DFT results

1. amorphous SiO2 with 4.1 OH per nm², reaction O-[C4H12NSi]* + Hf(NO3)4 → O-Hf(NO3)3* + [C4H12NSi]NO3 at a full inhibitor layer of bis(dimethylamino)dimethylsilane (bound by SiMe2(NMe2)2 + H* → SiC4H12N* + C2H7N; 2.1 per nm²), 1.45 nm² cell, gas at 10 Pa: transition-state theory on HSE06-D3(BJ)//r2SCAN+rVV10 (remark: not checked against measurements; one patch of a glass that a learned potential made; the slab has a lower form; with estimated vibrations) log₁₀ of the net reaction rate per surface site (s⁻¹) at 150 °C, side reactions ignored -29.2, log₁₀ of the net reaction rate per surface site (s⁻¹) at 250 °C, side reactions ignored -24.1, log₁₀ of the net reaction rate per surface site (s⁻¹) at 350 °C, side reactions ignored -20.6